Task: estimate the HSE06 on r2SCAN geometries result for an O atom (bonded to 3 In and 1 Zn; to 3 In without the defect; 3.46 Å from the defect) at an O vacancy (charge 0; the missing O was bonded to 2 In and 1 Ga; nearest metals Ga at 1.8 Å, In at 1.8 Å, In at 2.7 Å, Ga at 2.9 Å and Zn at 3.3 Å) in amorphous InGaZnO4 with a low mass density of 5.53 g cm⁻³ (remark: such values missed their lab check; a learned potential made the glass).
Answer: ¹⁷O QCC (C_Q) 2.00 MHz